Simulation summary

DFT (r2SCAN) predicts that Sc4AsTe2Se in P2/m has a worst-axis resistivity scaling figure of merit ρ0 × λ of 41.0 ×10⁻¹⁶ Ω m².

DFT (r2SCAN) gives PtNiY2 in Amm2 a worst-axis resistivity scaling figure of merit ρ0 × λ of 21.0 ×10⁻¹⁶ Ω m².

DFT (r2SCAN) gives HfZr2Ti in I-4m2 a worst-axis resistivity scaling figure of merit ρ0 × λ of 9.09 ×10⁻¹⁶ Ω m² and a transport spin polarisation of 2 %.

DFT (r2SCAN) gives ZnZr6As2 in P-62m a worst-axis resistivity scaling figure of merit ρ0 × λ of 45.2 ×10⁻¹⁶ Ω m².

DFT (r2SCAN) gives Ti5Ta5Mo2 in C2/m a worst-axis resistivity scaling figure of merit ρ0 × λ of 12.4 ×10⁻¹⁶ Ω m².

DFT (r2SCAN) predicts that InNi9Sc2 in R-3m has a worst-axis resistivity scaling figure of merit ρ0 × λ of 21.5 ×10⁻¹⁶ Ω m² and a transport spin polarisation of 10 %.

DFT (r2SCAN) predicts that IrMo3Zr2 in P63/mmc has a worst-axis resistivity scaling figure of merit ρ0 × λ of 12.6 ×10⁻¹⁶ Ω m².

DFT (r2SCAN) gives Pb3Pd2RhY2Yb in Amm2 a worst-axis resistivity scaling figure of merit ρ0 × λ of 45.4 ×10⁻¹⁶ Ω m².